According to r2SCAN+rVV10, a (100)-oriented surface of NaAsSe2 (Cc, #9) (remark: may be polar) has a surface energy of 0.27 J/m2.

At the r²SCAN level, a (100)-oriented surface of MgGa2O4 (P4122, #91) shows a surface energy of 1.70 J/m2.